First-principles data

Formula	Space group	Functional	Remark	Pugh's ductility index (B/G)	Longitudinal wave speed c_L [km s⁻¹]	Transverse acoustic velocity [km s⁻¹]	Average speed of sound [km s⁻¹]	Debye temperature [K]	Lower limit of lattice thermal conductivity [W/m-K]
VCr5	Cmmm	r2SCAN meta-GGA	metallic, and in good metals electrons carry most of the heat	1.19	6.09	3.83	4.22	535	1.4
HgK4P2	R-3m	r2SCAN+rVV10	-	2.11	3.33	1.79	2.00	182	0.36
C7H3KN2O6	C2/c	r2SCAN+rVV10	-	3.91	3.57	1.56	1.76	233	0.74
NbCoNi4	F-43m	r2SCAN meta-GGA	metallic, and in good metals electrons carry most of the heat	1.88	6.47	3.61	4.02	526	1.5